Simulation summary

BaPbCu4O4 in I-4m2 / HSE / theoretical band gap 2.5 eV
V13W3 in Amm2, Nb dopant on a W site (next to 12 V and 2 W), 1 in 6 / r²SCAN / electronic DOS in a window of about ±0.4 eV centered on the Fermi energy 1.391 states/eV per atom
MoVS3Se in Pmm2, neutral S antisite on the Se site, 24-atom cell / r2SCAN+D3(BJ) / average outward breathing displacement of the defect's nearest neighbours -0.073 Å / maximum atomic displacement in the host lattice 0.080 Å
Nb6MoCr in I4/mmm, (100) slab, 11.3 Å film / SevenNet-0 (machine-learned potential) / surface energy 2.3 J m⁻²
PoGa2Se4 in I4/m / LDA / theoretical direct band gap 1.651 eV
TaPdZn2 in P4/mmm, neutral Pd vacancy, 32-atom cell / HISS / electronic DOS in a window of about ±0.4 eV centered on the Fermi energy 0.333 states/eV per atom
PdCu4 in C2/m / GGA-PBEsol (remark: doubtful: it relaxed to a cell whose proportions differ from the given one's by over 8%) / electronic DOS in a window of about ±0.2 eV centered on the Fermi energy 0.323 states/eV per atom / polycrystalline shear modulus in the Voigt-Reuss-Hill approximation 55.10 GPa / VRH Young's modulus 149.7 GPa / elastic stiffness constant C11 235.9 GPa / elastic stiffness constant C12 135.2 GPa / elastic stiffness constant C13 157.1 GPa
SrIr2In9 in P6/mmm, neutral Ir vacancy, 36-atom cell, from the pure elements / r²SCAN / E_f 1.3 eV
Y3Ni2Si2 in Immm, (010) slab, 10.1 Å film / LDA / electronic DOS in a window of about ±0.2 eV centered on the Fermi energy 1.006 states/eV per atom
CaInBr3, (010) film, about 14 Å thick, with Li for the outermost In / HISS+SOC / E_vac − E_CBM 2.5 eV
NaHClBr in Cm, (010) surface, 4.4 Å film / GGA-PBEsol / theoretical direct band gap 5.044 eV
HfPdZn2 in F-43m / r²SCAN / average volume per atom 16 A^3/atom
RuPdAs in F-43m, Ge dopant on an As site, 1 in 16 / r2SCAN+D3(BJ)-ATM / electronic DOS in a window of about ±0.4 eV centered on the Fermi energy 0.499 states/eV per atom
ordered PbS0.2Se0.8 in I4/m / PET-OMat-S (machine-learned potential) / lowest zone-center optical phonon frequency (negative if imaginary) -34.91 cm^-1
Sc2Co3Si in P63/mmc, (10-10) surface, 8.6 Å film / HSE (remark: doubtful) / work function Φ 3.4 eV
BaNb2O6 in Pbam, (100) surface, 6.1 Å film / r2SCAN+D3(BJ)-ATM / E_vac − E_VBM 6.0 eV
La6AuAg in C2/m, Pt dopant on an Ag site, 1 in 4 / mBEEF / substitution energy E_sub -2.0 eV
Ti4IrRh in P4/mmm, (101) slab, 11.6 Å film / r²SCAN / surface energy 2.5 J m⁻²
NaSbSe2 in C2/m / PBEsol+D3 (remark: doubtful) / mh* (harmonic average over directions) 0.654 mₑ
AuCuInSn3 in P3m1, neutral In vacancy (next to 1 Au, 1 Cu and 6 Sn), 36-atom cell, from the pure elements / vdW-DF-C09 (remark: doubtful: it includes the strain energy of another functional's geometry) / E_f 0.5 eV
Y6NiIn2 in P-62m, Ta dopant on an Y site (14-fold site), 1 in 18 / TM / electronic DOS in a window of about ±0.4 eV centered on the Fermi energy 1.253 states/eV per atom
BiTe2Br4 in P-1, 2D sheet, 1 layer / rVV10 / E_vac − E_CBM 5.7 eV
Ta3Au2 in I4/mmm / r²SCAN / unit cell dimension a 3.380 Å / lattice constant c 15.37 Å / density 17.73 g/cm³ / mean nearest-neighbour distance 2.828 Å / shortest interatomic contact 2.821 Å
TiMn2Pt3 in Cmmm / r²SCAN (remark: not the ground state; doubtful) / electronic DOS in a window of about ±0.4 eV centered on the Fermi energy 0.491 states/eV per atom / spin polarisation of the electronic states near the Fermi level -27.78 % / polycrystalline shear modulus in the Voigt-Reuss-Hill approximation 77.52 GPa / VRH Young's modulus 203.4 GPa / largest local spin magnetic moment μ_spin 4.196 μ_B / VRH Poisson's ratio 0.312